First-principles data

crystal  symmetry  functional  result
cubic MgMnCr4Se8  F-43m  DFT-r2SCAN  saturation magnetization 0.65 T
Rb3UI2Cl6  C2/m  r2SCAN+U  saturation magnetization 0.024 T
monoclinic NpHBr5  C2/c  r2SCAN+rVV10  saturation magnetization 0.16 T
K3Y2PuS6  C2/m  r2SCAN+rVV10  saturation magnetization 0.19 T
monoclinic PaZrBr5  P21/m  r2SCAN+rVV10  saturation magnetization 0.12 T; spin polarization at the Fermi level 7 %
monoclinic FeCo5  C2/m  DFT-r2SCAN  saturation magnetization 2.10 T; spin polarization at the Fermi level -63 %
rhombohedral K4AgPu3Se8  R-3m  r2SCAN+rVV10  saturation magnetization 0.33 T; spin polarization at the Fermi level 100 %
Nb2Ni2Sn  P42/mnm  DFT-r2SCAN  saturation magnetization 0.058 T; spin polarization at the Fermi level -27 %
cubic Cs2NaZrCl6  Fm-3m  r2SCAN+rVV10  saturation magnetization 0.040 T
YMn4Se8  R-3m  DFT-r2SCAN  saturation magnetization 0.55 T; spin polarization at the Fermi level 100 %
tetragonal Ba4SnBi  I41/amd  DFT-r2SCAN  saturation magnetization 0.038 T; spin polarization at the Fermi level 48 %
monoclinic NaUI4  C2/m  r2SCAN+rVV10  saturation magnetization 0.14 T